Calculated properties

When the reaction CH3OH* → CH3O* + H* on Ru(0001) precovered with 5.9 CO per nm² (1.02 nm² cell) is calculated with harmonic transition-state theory on rev-vdW-DF2 (remark: this method missed its lab check on clean surfaces' barriers), the log10 of the forward rate constant in s⁻¹ at 200 °C is 4.9, the log10 of the forward rate constant in s⁻¹ at 300 °C is 6.3, the log10 of the forward rate constant in s⁻¹ at 400 °C is 7.3 and the log10 kb (s⁻¹ per site, unit coverages) at 300 °C is 0.8.

We ran harmonic transition-state theory on rev-vdW-DF2 on the reaction MoO2Br2* → MoOBr2* + O* on Si-terminated tetragonal MoSi2(112) precovered with 5.6 I per nm² (1.24 nm² cell) (remark: this method missed its lab check on clean surfaces' barriers; the surface itself rearranges; the layer rearranges into a higher form than its reference, and a lower one may exist; the barrier may be too high, as the path starts above the reactants' lowest state; the search may have missed a lower arrangement of the layer; may be too fast, as any rise to the separated fragments isn't counted) and found that its log10 of the forward rate constant in s⁻¹ at 200 °C is 0.0, its log10 of the forward rate constant in s⁻¹ at 300 °C is 2.3 and its log10 of the forward rate constant in s⁻¹ at 400 °C is 3.9.